At the PBE0@PBE level, rhombohedral ordered In0.5Al1.5O3 (R3) shows a computed VBM–CBM gap of 6.20 eV.